Calculated properties

According to TASK, AgMgRbTe2 in I-4m2 has a theoretical energy band gap of 3.16 eV.
According to HSE06 hybrid DFT, Zn4HgSeTe4 in Cm has a theoretical lowest direct bandgap of 1.332 eV.